DFT results

* Ca2FeTaO6 (P4/mmm): DFT-r2SCAN formation energy from the elements -2.85 eV per atom